Simulation summary

| formula | symmetry | case | theory | result |
|---|---|---|---|---|
| CuC5N3H4S | P2_1 | - | r2SCAN+D3(BJ) | shortest distance from S to its first shell of neighbours 1.636 Å; longest distance from S to its first shell of neighbours 1.636 Å |
| HfTiZr2O8 | C222 | - | PBE | electron effective mass 0.92 electron masses |
| Al4TeSe2S | - | nanosheet | LDA | lattice constant a 3.743 Å; lattice constant b 6.444 Å; mean distance to the nearest neighbour 2.413 Å; height between the outermost atoms 5.135 Å; shortest distance from Te to its first shell of neighbours 2.613 Å; longest distance from Te to its first shell of neighbours 2.636 Å |
| molybdenum rhenium selenide (MoReSe4) | P-6m2 | - | PBE+D3(BJ) | density of states within about 0.2 eV of the Fermi level 0.564 states/eV per atom |